wurtzite AlN with Y on 8.33% of the cation sites, with the dopants filling adjacent basal planes in turn, stress-free, Al44Y4N48 cell, uniform polarization reversal through the layered hexagonal structure
functional: r2SCAN+rVV10
switched charge density along c divided by two (P_s): 129.1 μC cm⁻²
mean anion travel with respect to the cation sublattice: 1.192 Å
path-averaged effective charge of an anion: -2.95 e